harmonic transition-state theory on rev-vdW-DF2 predicts that the reaction SiI3OC(CH3)(CHC(CH3)(O))* → acac* + SiI3* on Ni/Si-terminated NiSi(010) (axes b < a < c) (acac: acetylacetonate) (remark: this method missed its lab check on barriers; it probably has a faster way to split; only an estimate, as no saddle converged) has a log10 of the reactive sticking coefficient at 300 °C of 0.0.
r²SCAN gives orthorhombic Pca2_1 ZrO2:Sr (3.12% of cation sites) with compensating vacancies on 1.56% and additional uncompensated vacancies on 3.12% of the O sites (zero stress, one Zr31SrO61 SQS supercell, coherent switching path through the t-phase) (remark: not checked against measurements) a ferroelectric switching barrier of 38.6 meV per formula unit, a relative energy of the reversed state (initial state = 0, dopants not redistributed) of 32.0 meV per formula unit and a ferroelectric polarization Ps along c, half of the total reversal 2P_s of 43.8 μC/cm².
r2SCAN+rVV10 predicts that a silver adatom on gold (100) has an energy change when the adatom swaps with a surface atom of -0.027 eV.
r²SCAN gives As-doped CdTe (F-43m, 4.5×10²⁰ cm⁻³, 3.12% of Te sites substituted) (periodically repeated neutral dopants, r2SCAN+rVV10 lattice constants of the pristine host, site symmetry -43m) (remark: not checked against measurements) an interatomic distance from As averaged over its first nearest neighbors (1NN) of 2.584 Å, a magnitude of the As off-centring from the lattice site of 0.00 Å and a mean NN distance dNN of the replaced atom (undoped host) of 2.822 Å.
HSE06 gives a Ni_Mg center in MgO (space group Fm-3m, #225) (energetically preferred configuration in each charge state) (remark: not checked against measurements) an ε(0/−1) − Ev of 5.49 eV, a pressure dependence of the (0/-1) level above EV, d(ET − EV)/dP of 29 meV/GPa and a pressure coefficient of the (0/-1) transition level relative to the conduction band, as depth below the CBM of 35 meV/GPa.
RPBE//rev-vdW-DF2 gives dissociation of adsorbed SiCl3 into SiCl2* and Cl* on Ni-terminated δ-Ni2Si(100) (lattice parameters b < a < c) bearing 13.4 Si atoms per nm² (in-plane cell area 1.05 nm²) (remark: not checked against measurements; the surface itself rearranges; the layer rearranges into a higher form than its reference, and a lower one may exist) a surface reaction energy ΔE, each adsorbate in its own cell of -0.47 eV.
ωB97X-D3(BJ) predicts that the gas-phase reaction Si(CH3)2(N(CH3)2)2 + Si(OH)3(Si(OH)3) → Si(CH3)2(N(CH3)2)(Si(OH)3) + Si(OH)3(N(CH3)2) (second reactant: a molecular model of an oxygen vacancy, which is an Si-Si bond; surface modeled: silica) has a Si–N bond distance (reacting bond, first reactant) of 1.73 Å, a Mayer bond order of the first reactant's reacting silicon–nitrogen bond of 1.09, a Hirshfeld charge of Si in the first reactant of 0.43 e, a length of the reacting Si–Si bond in the second reactant of 2.32 Å, an order of the reacting silicon-silicon bond in the second reactant from Mayer analysis of 0.88 and a q(Si) (Hirshfeld, reacting atom of reactant 2) of 0.42 e.
ωB97M-V with measured sublimation enthalpies gives the reaction Ni(EtCp)2(g) + 7/4 HCHO(g) → Ni(s) + 9/4 cyclo[C(CHCH3)CHCHCHCH](g) + 7/4 H2O(g) (remark: this method missed its lab check) a reaction enthalpy ΔH at T = 298 K of -0.37 eV.
HSE06 gives Ti on Hf's site next to interstitial Li in monoclinic HfO2 (space group P21/c) (charge -1, spin 1, about C1 symmetry, nucleus: O with 3 Hf at 2.09 to 2.21 Å and 1 Ti at 2.16 Å, 2.16 Å from the atom with the most spin) a ¹⁷O isotropic hyperfine coupling constant of 1.12 MHz, an anisotropic ¹⁷O hyperfine coupling constant b (A∥ = a + 2b) of -1.62 MHz, an oxygen-17 quadrupole coupling constant (QCC) of 0.38 MHz, an EFG asymmetry parameter η of 0.68, a spin density integrated over the atom's Voronoi cell of 0.053 electrons and an integrated p spin density inside the atomic PAW sphere of 0.008 electrons.
harmonic transition-state theory on optB88-vdW//rev-vdW-DF2 gives SiH3CH3* splitting into CH3* and SiH3* on the (112) facet of tetragonal MoSi2, Si-terminated, with 16.9 F per nm² preadsorbed (in-plane cell area 1.24 nm²) (remark: the same calculation in rev-vdW-DF2 missed its lab check on clean surfaces' barriers; the surface itself rearranges; the layer has a lower arrangement that the search missed; the layer rearranges into a higher form than its reference, and a lower one may exist; may include a further rebuilding of the surface) a lg(k_fwd/s⁻¹) at 200 °C of -26.0, a lg(k_fwd/s⁻¹) at 300 °C of -19.7 and a lg(k_fwd/s⁻¹) at 400 °C of -15.2.
r2SCAN ΔSCF predicts that the O atom (of those within 4 Å) whose 1s level changes most at an O vacancy holding one H (charge -1; with two electrons trapped on metals) in gallium zinc oxide (amorphous, 5 Ga per 1 Zn) (remark: not checked against measurements; a learned potential made the glass; without the cell's charged background, about 0.2 eV higher per unit of positive charge; some sites include a lasting rearrangement of the glass) has an avg. ΔBE(O 1s) (27 sites, vs. mean O BE of the defect-free film) of -0.46 eV, an O 1s chemical shift with respect to the average O 1s binding energy in the defect-free film, lowest of 27 sites of -1.60 eV, an O 1s core-level binding energy shift relative to the O average in the defect-free film (maximum over 27 sites) of 0.43 eV, a mean O 1s core-level binding-energy shift over the 4 sites bonded to 2 Ga (relative to the O mean in the defect-free film) of -1.16 eV, a ΔBE(O 1s) vs. the defect-free film's O mean, avg. of the 4 sites bonded to 2 Ga + 1 Zn of -0.65 eV and a mean O 1s core-level binding-energy shift over the 15 sites bonded to 3 Ga (relative to the O mean in the defect-free film) of -0.31 eV.
HSE06 on r2SCAN geometries gives the metal with the most spin at an O vacancy holding one H (charge 0; with one electron trapped on metals) in gallium zinc oxide (amorphous, 1 Ga per 1 Zn) (remark: not checked against measurements; a learned potential made the glass; this method's Ga and In couplings were 30 to 70% too small in two measured radicals; the isotropic part lacks core polarization; such forms are almost never the stable ones; some sites may ionize in a larger cell) a mean isotropic ⁶⁹Ga hyperfine coupling constant over 24 sites where that is Ga of 2402 MHz, a minimum ⁶⁹Ga A_iso over 24 sites where that is Ga of 693 MHz, a highest ⁶⁹Ga Fermi-contact hyperfine coupling across 24 sites where that is Ga of 4383 MHz and a scatter (1σ) of the isotropic ⁶⁹Ga hyperfine coupling over 24 sites where that is Ga of 992 MHz.